| Formula | System | Method | Remark | Result |
|---|---|---|---|---|
| H interstitial at the (103)[010] symmetric tilt GB in C11b MoSi2 | solute coverage of one atom per 0.99 nm² | RPBE | not checked against measurements | ΔW_sep per solute atom (Rice-Wang), solute at the most stable site of either fracture surface, negative for embrittlement -1.31 eV |
| one Cl atom replacing one O atom in amorphous In-Ga-Zn oxide (In:Ga:Zn atomic ratio 2:2:1) | in place of an O atom that was bonded to Ga at 1.83 and 1.87 Å and In at 2.19 Å, Fermi level at the bottom of the conduction band, with 1/2 Cl2 and 1/2 O2 as references | r2SCAN meta-GGA | a learned potential made the glass; not checked against measurements; one site in one model | ΔEf (charge +1) 2.63 eV |